Computed values

Crystal & Case & Functional & Remark & Result \\
\hline
SiOCH model surface of methylated a-SiO$_{2}$ (2.8 Si-CH$_{3}$/nm², 1.4 OH/nm²) & reaction [C4H12NSi]* + RuCpEt(CO)2 → [C4H12NSi]Ru(C5H5)Et(CO)* + CO (RuCpEt(CO)2 = dicarbonyl(cyclopentadienyl)(ethyl)ruthenium) at a full inhibitor layer of bis(dimethylamino)dimethylsilane (bound by SiMe2(NMe2)2 + H* → SiC4H12N* + C2H7N; 0.7 per nm²), 1.45 nm² cell, gas at 10 Pa & transition-state theory on HSE06-D3(BJ)//r2SCAN+rVV10 & not checked against measurements; from a constrained structure, not a true saddle; one patch of a glass that a learned potential made; the slab may have a lower form; with estimated vibrations & log10 of the rate constant of the reaction from the adsorbed state in s⁻¹ (250 °C) -12.8 \\
hydroxylated m-ZrO$_{2}$(-111) with 4.5 × 10¹⁴ bridging OH/cm² & reaction [C6H6N]* + Hf(NMe2)4 → NMe2* + [C6H6N]Hf(NMe2)3* (Hf(NMe2)4 = tetrakis(dimethylamido)hafnium) at a full inhibitor layer of aniline (bound by aniline + OH* → C6H6N* + H2O; 2.3 per nm²), 1.33 nm² cell, gas at 10 Pa & transition-state theory on ωB97M-V//r2SCAN+rVV10 & not checked against measurements; from a constrained structure, not a true saddle; the top may be a constrained point on the way into the layer; with estimated vibrations & log10 of the rate constant of the reaction from the adsorbed state in s⁻¹ (250 °C) 1.2 \\
β-Si3N4(0001) with 6.0 OH and 6.0 NH per nm² & reaction O-[C3H9Si]* + Ru(EtCp)2 → O-Ru(EtCp)* + [C3H9Si]EtCp (Ru(EtCp)2 = bis(ethylcyclopentadienyl)ruthenium) at a full inhibitor layer of (dimethylamino)trimethylsilane (bound by SiMe3(NMe2) + H* → SiC3H9* + C2H7N; 2.0 per nm²), less one molecule per cell,, 1.50 nm² cell, gas at 10 Pa & transition-state theory on HSE06-D3(BJ)//r2SCAN+rVV10 & not checked against measurements; from a constrained structure, not a true saddle; the slab has a lower form; with estimated vibrations & log10 of the rate constant of the reaction from the adsorbed state in s⁻¹ (250 °C) -44.3 \\
Ru (0001), bare & reaction Ti(NMe2)4 → Ti(NMe2)3* + NMe2* (Ti(NMe2)4 = tetrakis(dimethylamido)titanium) at a full inhibitor layer of butanethiol (bound by BuSH → C4H9S* + ½ H2; 5.7 per nm²), less one molecule per cell,, 1.57 nm² cell, gas at 10 Pa & transition-state theory on optB88-vdW//r2SCAN+rVV10 & not checked against measurements; from a constrained structure, not a true saddle; with estimated vibrations & log10 of the rate constant of the reaction from the adsorbed state in s⁻¹ (250 °C) -38.7 \\
H/Si(100)-(2×1) at one H per dimer atom & reaction Si2H6 → SiH2(SiH3)* + H* (opening one of the surface's Si-Si bonds), 1.18 nm² cell, gas at 10 Pa & transition-state theory on ωB97M-V//r2SCAN+rVV10 & r2SCAN+rVV10 missed its lab check on sticking probabilities; with estimated vibrations & log10 of the rate constant of the reaction from the adsorbed state in s⁻¹ (250 °C) -10.2 \\
amorphous Al2O3 with 7.2 OH per nm² & reaction O-H* + MoCl5 → O-MoCl4* + HCl at a full inhibitor layer of methanesulfonic acid (bound by MeSO3H + OH* → CH3SO3* + H2O; 3.6 per nm²), 1.11 nm² cell, gas at 10 Pa & transition-state theory on optB88-vdW//r2SCAN+rVV10 & not checked against measurements; a surface atom is drawn up, over an unknown barrier; an unconfirmed saddle; one patch of a glass that a learned potential made; other bonds change too; the slab has a lower form; with estimated vibrations & log10 of the rate constant of the reaction from the adsorbed state in s⁻¹ (400 °C) -0.2 \\
Mo (110), bare & reaction [C5H14NSi]* + HfCl4 → Cl* + [C5H14NSi]HfCl3* at a full inhibitor layer of (dimethylamino)trimethylsilane (bound by SiMe3(NMe2) → SiC5H14N* + ½ H2; 2.0 per nm²), 1.54 nm² cell, gas at 10 Pa & transition-state theory on optB88-vdW//r2SCAN+rVV10 & not checked against measurements; with estimated vibrations & log10 of the rate constant of the reaction from the adsorbed state in s⁻¹ (250 °C) 2.6 \\
O-precovered W(110) (θ = 0.5 ML, threefold hollows, 2×1 structure) & reaction aniline → C6H6N* + H* (by C-H scission, with the H going to the surface's O), 1.13 nm² cell, gas at 10 Pa & transition-state theory on rev-vdW-DF2//r2SCAN+rVV10 & this method missed its lab check on sticking probabilities; with estimated vibrations & log10 of the rate constant of the reaction from the adsorbed state in s⁻¹ (250 °C) 2.4 \\
bare Cu(111) & reaction Hf(NEtMe)4 → C12H31HfN4* + H* (by C-H scission; Hf(NEtMe)4 = tetrakis(ethylmethylamido)hafnium) at a full inhibitor layer of acetylacetone (enol) (bound by Hacac → C5H7O2* + ½ H2; 2.7 per nm²), 1.48 nm² cell, gas at 10 Pa & transition-state theory on rev-vdW-DF2//r2SCAN+rVV10 & not checked against measurements; the inhibitors move aside, over an unknown barrier; with estimated vibrations & log10 of the rate constant of the reaction from the adsorbed state in s⁻¹ (250 °C) -2.0 \\
amorphous TiO$_{2}$ with 4.1×10¹⁴ OH/cm² & reaction O-H* + Ru(EtCp)(NC4H4) → O-Ru(NC4H4)* + EtCpH (Ru(EtCp)(NC4H4) = (ethylcyclopentadienyl)(pyrrolyl)ruthenium), 1.46 nm² cell, gas at 10 Pa & transition-state theory on HSE06-D3(BJ)//r2SCAN+rVV10 & r2SCAN+rVV10 missed its lab check on sticking probabilities; one patch of a glass that a learned potential made; the saddle may be that of another motion; with estimated vibrations & log10 of the rate constant of the reaction from the adsorbed state in s⁻¹ (250 °C) -7.5 \\
bare TiN(100) slab & reaction [C5H7O2]* + Mo(NMe2)4 → NMe2* + [C5H7O2]Mo(NMe2)3* (Mo(NMe2)4 = tetrakis(dimethylamido)molybdenum) at a full inhibitor layer of acetylacetone (enol) (bound by Hacac → C5H7O2* + ½ H2; 3.4 per nm²), 1.78 nm² cell, gas at 10 Pa & transition-state theory on rev-vdW-DF2//r2SCAN+rVV10 & not checked against measurements; a structure isn't fully relaxed; from a constrained structure, not a true saddle; its electronic state is in doubt; with estimated vibrations & log10 of the rate constant of the reaction from the adsorbed state in s⁻¹ (250 °C) -34.7 \\
amorphous HfO2 with 6.7 OH per nm² & reaction O-[C5H13O2Si]* + HfCp2Me2 → O-Hf(C5H5)2Me* + [C5H13O2Si]Me* (HfCp2Me2 = bis(cyclopentadienyl)dimethylhafnium) at a full inhibitor layer of trimethoxy(propyl)silane (bound by Si(nPr)(OMe)3 + H* → SiC5H13O2* + CH4O; 2.5 per nm²), less one molecule per cell,, 1.19 nm² cell, gas at 10 Pa & transition-state theory on rev-vdW-DF2//r2SCAN+rVV10 & not checked against measurements; an unconfirmed saddle; one patch of a glass that a learned potential made; with estimated vibrations & log10 of the rate constant of the reaction from the adsorbed state in s⁻¹ (250 °C) -10.1 \\
Si0.5Ge0.5(100)-(2×1), with one H on each dimer atom & reaction PCl3 → PCl2* + Cl* (opening one of the surface's Si-Ge bonds), 1.22 nm² cell, gas at 10 Pa & transition-state theory on HSE06-D3(BJ)//r2SCAN+rVV10 & r2SCAN+rVV10 missed its lab check on sticking probabilities; a lower path may exist; one random arrangement of the alloy; with estimated vibrations & log10 of the rate constant of the reaction from the adsorbed state in s⁻¹ (250 °C) -1.4 \\